Within HSE06, a C_O center in C-type scandium oxide (remark: this charge state isn't settled) is found to have a minimum C–O interatomic distance in charge state +6 of 1.38 Å and a Δr(C) from the lattice site, q = +6 of 2.50 Å.